Simulation summary

With vdW-DF3-opt1, we obtain for PdKRb₂Cl₄F₂ (space group #12) (remark: doubtful: the cell and its end members may not have kept one structure) a mixing energy relative to Rb₂KPdF₆ and Rb₂KPdCl₆ in the I4/m structure of -9.085 meV atom⁻¹.